DFT results

wurtzite GaN, substitutional Rh impurity at the Ga site, charge +1, spin 1/2, about C1 symmetry, nucleus: N with 3 Ga at 1.94 to 1.98 Å and 1 Rh at 2.00 Å, 2.0 Å from the atom with the most spin by r2SCAN on HSE06 geometries → quadrupole coupling eQVzz/h of ¹⁴N 0.94 MHz, net spin on the atom (in its Voronoi cell) 0.160 electrons
c-BN, defect pair of a H interstitial defect and a H interstitial defect, charge +1, spin 1/2, about C3v symmetry, nucleus: N with 4 B at 1.51 to 1.57 Å, 3.07 Å from the atom with the most spin, mean of 3 alike by DD-PBE0 on HSE06 geometries (remark: this charge is never the stable one; the sign means little, as η is near 1) → quadrupole coupling eQVzz/h of ¹⁴N 0.11 MHz
wurtzite AlN, substitutional Hg impurity at the Al site, charge +1, spin 1, about Cs symmetry, nucleus: N with 3 Al at 1.89 to 1.92 Å and 1 Hg at 2.26 Å, with the most spin, mean of 2 alike by r2SCAN on HSE06 geometries → quadrupole coupling eQVzz/h of ¹⁴N 5.11 MHz, net spin on the atom (in its Voronoi cell) 0.504 electrons